Computed values

1. HfTeHI (R3m, No. 160), sheet, 1 layer: SCAN directional harmonic mean hole mass ⟨1/m$_{h}$*⟩⁻¹ 0.683 m_e
2. K$_{3}$WS$_{4}$ (I$\bar{4}$3m, No. 217), (001) surface, 19.0 Å film: r2SCAN (remark: doubtful) DOS within ~0.2 eV of E$_{F}$ 0.747 states/eV per atom
3. Cs2H2SSe (P-1): r2SCAN lattice constant a 7.403 Å, lattice parameter b 7.413 Å, unit cell dimension c 7.958 Å, ρ$_{calc}$ 3.198 g/cm3, average nearest-neighbor distance 2.035 Å, mean nearest-neighbour (NN) distance of cesium for a coordination number of 10 3.612 Å
4. Pb6Se5Te (P-3m1), (10-10) surface, 7.5 Å film: r2SCAN surface energy σ 0.37 J/m2
5. Zr$_{4}$PtGa (P4/mcc, No. 124): PET-OMat-S (machine-learned potential) elastic stiffness coefficient c$_{44}$ 48.80 GPa, Hill-averaged Poisson ratio 0.352, longitudinal wave velocity of the polycrystalline aggregate 4.331 km/s, aggregate shear-wave velocity V$_{S}$ 2.069 km/s, Θ$_{D}$ (elastic) 253.2 K
6. Ga$_{3}$NP$_{2}$ (Imm2, No. 44), neutral Ga vacancy (V$_{\mathrm{Ga}}$) (next to 2 N and 2 P), 30-atom cell, from the pure elements: r2SCAN+D3(BJ) defect formation enthalpy ΔH$_{f}$ 4.16 eV
7. Au$_{3}$Cu$_{4}$InSn$_{8}$ (P3m1, No. 156), neutral Cu vacancy (V$_{\mathrm{Cu}}$) (site 2 of 4), 48-atom cell, from the pure elements: AM05 (remark: doubtful: it includes the strain energy of another functional's geometry) defect formation enthalpy ΔH$_{f}$ 0.24 eV
8. NaLiMn$_{2}$Cl$_{6}$ (R3, No. 146): PBEsol (remark: doubtful) directional harmonic mean hole mass ⟨1/m$_{h}$*⟩⁻¹ 3.434 m_e